{"compound": "amorphous InGaZnO4", "system": "O atom (bonded to 1 In, 1 Ga and 1 Zn; 3.90 Å from the defect) at interstitial H (charge +1; as a hydroxyl; nearest metals Ga at 2.4 Å, Ga at 2.6 Å, In at 2.7 Å, In at 2.8 Å and In at 2.8 Å)", "method": "LAK on r2SCAN geometries", "remark": "such values missed their lab check; a learned potential made the glass", "oxygen-17 quadrupolar coupling C_Q [MHz]": -5.28}